Computed values

When MgO in P42/mnm (-1.5% uniaxial strain along [110], other dimensions held) is calculated with SCAN+rVV10, the strain energy Es is 2.072 meV/atom and the σ (uniaxial, tension positive) is -2.907 GPa. When ordered Hg0.2Zn0.8Te in #119 is calculated with Stillinger-Weber (force field) (remark: without LO-TO splitting), the highest-frequency Γ mode without LO–TO splitting is 276 1/cm. We ran DFT-r2SCAN on CdAl4As4S in #160 and found that its orientationally averaged effective hole mass (harmonic average) is 0.327 m_0. We ran SevenNet-0 (machine-learned potential) on Pb3CdSe4 in #12 (biaxial ε∥ = -0.75%, (010) plane) and found that its strain energy Es is 0.679 meV/atom and its average in-plane stress (tensile positive) is -0.525 GPa.